First-principles data

- Al3GaInP5 in Imm2, (010) surface, t_film = 7.8 Å: HSE06 E_vac − E_VBM 5.94 eV
- ZnAgHf in P4/nmm, (100) surface, t_film = 7.8 Å: HSE06 WF 3.75 eV
- BaSr2CaTe4 in P2/m: r2SCAN0 theoretical width of the largest electronic gap close to EF 3.250 eV, theoretical energy gap between occupied and unoccupied states 3.250 eV
- Zn2Hf3Y2 in R3m, substitutional indium impurity at the zinc site (next to 4 Hf, 4 Y and 3 Zn), 1/8 substitution: PBEsol ΔE_sub 0.03 eV
- hexagonal uranium sesquinitride, (0001) surface, t_film = 5.7 Å: r2SCAN net spin moment 0.60 μB per atom
- AlGa2Ni3 in P-3m1, (11-20) surface, t_film = 8.1 Å: r2SCAN+rVV10 WF 4.90 eV
- Ge11Si in Pm: LDA theoretical energy gap between occupied and unoccupied states 0.139 eV
- Sr4CaO5 in I4/m, (110) surface, 5.6 Å film: PBEsol E_vac − E_VBM 3.35 eV
- AgZn4 in I4/mmm, (101) surface, 8.2 Å film: r2SCAN average DOS within approximately ±0.2 eV of the Fermi level 0.347 states/eV per atom
- CrLi2Cl4 in C2/c, neutral chromium self-interstitial, 28-atom simulation cell: r2SCAN (remark: not the ground state) total magnetic moment per cell 22 Bohr magnetons, largest local spin magnetic moment μ_spin 4.027 Bohr magnetons
- Fe4ScAs2 in P4_2/mnm: HISS theoretical band-gap energy 0.00 eV
- GdAlF6 in Fm-3m: HISS (remark: doubtful) harmonic mean of the directional hole effective masses 5.193 mₑ